Computed values

Task: estimate the transition-state theory on optB88-vdW//r²SCAN+rVV10 result for tetrakis(dimethylamido)hafnium adsorbed on a full inhibitor layer of ethanol (bound by EtOH → C2H5O* + ½ H2; 5.4 per nm²) on bare Co(0001) (1.47 nm² cell, gas at 10 Pa) (remark: not checked against measurements; with estimated vibrations).
Answer: log10 of the equilibrium fractional coverage by the intact molecule at 250 °C, ignoring reactions -7.8

Q: What does transition-state theory on optB88-vdW//r²SCAN+rVV10 give for MoO2Br2 adsorbed on a full inhibitor layer of (dimethylamino)trimethylsilane (bound by SiMe3(NMe2) → SiC5H14N* + ½ H2; 2.0 per nm²), less one molecule per cell, on bare Mo(110) (1.54 nm² cell, gas at 10 Pa) (remark: not checked against measurements; with estimated vibrations)?
A: The log10 of the equilibrium fractional coverage by the intact molecule at 400 °C, ignoring reactions is 0.0.

Q: What does transition-state theory on rev-vdW-DF2//r²SCAN+rVV10 give for tetrakis(dimethylamido)hafnium adsorbed on a full inhibitor layer of HCOOH (bound by HCOOH → CHO2* + ½ H2; 6.7 per nm²) on clean (111) facet of Cu (1.48 nm² supercell, gas pressure 10 Pa) (remark: not checked against measurements; with estimated vibrations)?
A: The log10 of the equilibrium fractional coverage by the intact molecule at 250 °C, ignoring reactions is -11.4.

Q: What does transition-state theory on rev-vdW-DF2//r²SCAN+rVV10 give for butanethiol adsorbed on amorphous SiO₂ with 4.1 Si-CH₃ groups/nm² (1.45 nm² supercell, gas pressure 10 Pa) (remark: not checked against measurements; one patch of a glass that a learned potential made; the slab may have a lower form)?
A: The log10 of the equilibrium fractional coverage by the intact molecule at 250 °C, ignoring reactions is -8.1.

Task: estimate the transition-state theory on r²SCAN+rVV10 result for RuO4 adsorbed on a full inhibitor layer of 1,3-dimethylimidazol-2-ylidene (bound by IMe → C5H7N2* + ½ H2; 3.8 per nm²) on clean (0001) facet of Ru (1.57 nm² supercell, gas pressure 10 Pa) (remark: not checked against measurements; the adsorbed precursor is ionized, so this holds only at about one per cell; with estimated vibrations).
Answer: log10 of the equilibrium fractional coverage by the intact molecule at 250 °C, ignoring reactions 0.0

Q: What does transition-state theory on r²SCAN+rVV10 give for Mo(CO)6 adsorbed on a full inhibitor layer of methanethiol (bound by MeSH + OH* → CH3S* + H2O; 4.5 per nm²), less one molecule per cell, on amorphous Al₂O₃ film surface with an areal OH density of 7.2/nm² (1.11 nm² supercell, gas pressure 10 Pa) (remark: not checked against measurements; one patch of a glass that a learned potential made; the slab has a lower form; with estimated vibrations)?
A: The log10 of the equilibrium fractional coverage by the intact molecule at 250 °C, ignoring reactions is -6.5.

Q: What does transition-state theory on optB88-vdW//r²SCAN+rVV10 give for tricarbonyl(trimethylenemethane)ruthenium adsorbed on a full inhibitor layer of acetic acid (bound by AcOH → C2H3O2* + ½ H2; 5.6 per nm²) on bare TiN(100) (1.78 nm² cell, gas at 10 Pa) (remark: not checked against measurements; with estimated vibrations)?
A: The log10 of the equilibrium fractional coverage by the intact molecule at 250 °C, ignoring reactions is -8.6.

Task: estimate the transition-state theory on HSE06-D3(BJ)//r²SCAN+rVV10 result for tricarbonyl(2,3-dimethylbutadiene)ruthenium adsorbed on a full inhibitor layer of acetic acid (bound by AcOH + NH2* → C2H3O2* + NH3; 4.3 per nm²) on amorphous Si3N4 with 4.3 NH2 and 4.3 NH per nm² (1.16 nm² cell, gas at 10 Pa) (remark: not checked against measurements; one patch of a glass that a learned potential made; the slab has a lower form; with estimated vibrations).
Answer: log10 of the equilibrium fractional coverage by the intact molecule at 250 °C, ignoring reactions -8.6

Task: estimate the transition-state theory on optB88-vdW//r²SCAN+rVV10 result for aniline adsorbed on W(110) with a (2×1) overlayer of 0.5 ML O in threefold hollow sites (1.13 nm² supercell, gas pressure 10 Pa) (remark: not checked against measurements).
Answer: log10 of the equilibrium fractional coverage by the intact molecule at 250 °C, ignoring reactions -2.3

Q: What does transition-state theory on rev-vdW-DF2//r²SCAN+rVV10 give for H2O adsorbed on a full inhibitor layer of trichloro(propyl)silane (bound by Si(nPr)Cl3 + H* → SiC3H7Cl2* + HCl; 2.5 per nm²) on amorphous HfO₂ film surface with an areal OH density of 6.7/nm² (1.19 nm² supercell, gas pressure 10 Pa) (remark: r2SCAN+rVV10 missed its lab check on layers' densities and losses; one patch of a glass that a learned potential made)?
A: The log10 of the equilibrium fractional coverage by the intact molecule at 250 °C, ignoring reactions is -6.2.

Q: What does transition-state theory on optB88-vdW//r²SCAN+rVV10 give for MoO2Br2 adsorbed on Si(100)-(2×1), with one H on each dimer atom (1.18 nm² cell, gas at 10 Pa) (remark: not checked against measurements)?
A: The log10 of the equilibrium fractional coverage by the intact molecule at 250 °C, ignoring reactions is -8.5.

Task: estimate the transition-state theory on optB88-vdW//r²SCAN+rVV10 result for HfCl4 adsorbed on amorphous InGaZnO4 with 6.9 OH per nm² (1.16 nm² cell, gas at 10 Pa) (remark: not checked against measurements; includes a rearrangement of the surface; one patch of a glass that a learned potential made; the adsorbed molecule has a nearly broken bond; the slab has a lower form).
Answer: log10 of the equilibrium fractional coverage by the intact molecule at 250 °C, ignoring reactions 0.0

Q: What does transition-state theory on r²SCAN+rVV10 give for bis(ethylcyclopentadienyl)ruthenium adsorbed on a full inhibitor layer of (dimethylamino)trimethylsilane (bound by SiMe3(NMe2) + H* → SiC3H9* + C2H7N; 3.0 per nm²) on hydroxylated monoclinic ZrO₂(1̄11) facet bearing 4.5 bridging OH groups per square nanometer (1.33 nm² supercell, gas pressure 10 Pa) (remark: not checked against measurements; with estimated vibrations)?
A: The log10 of the equilibrium fractional coverage by the intact molecule at 250 °C, ignoring reactions is -9.5.